Calculated properties

compound  symmetry  case  theory  theoretical minimum vertical band gap [eV]
germanium difluoride (GeF2)  Pnma, orthorhombic  under biaxial strain of +3% in the (010) plane  PBE0@PBE  6.326
Ge7Si  Cmm2, orthorhombic  -  DFT (r2SCAN)  0.226